Calculated properties

a-InGaZnO₄ (cooling rate 3 K/ps), H on metal at interstitial H (charge -1)
functional: r²SCAN
remark: such values missed their lab check, which had only other elements; a learned potential made the glass; most sites include a lasting rearrangement of the glass; most sites probably have a lower form
mean magnitude of the ²H quadrupolar coupling constant C_Q over 28 sites: 0.053 MHz
magnitude of the ²H NQCC C_Q, lowest of 28 sites: 0.027 MHz
max. absolute ²H QCC (C_Q, 28 sites): 0.079 MHz
site-to-site variation in the absolute ²H quadrupole coupling constant C_Q (1σ, 28 sites): 0.016 MHz
size of the quadrupole coupling C_Q of ²H (mean over the 6 sites where it's bonded to 1 Ga and 1 Zn): 0.064 MHz
size of the quadrupole coupling C_Q of ²H (mean over the 3 sites where it's bonded to 1 In and 1 Ga): 0.057 MHz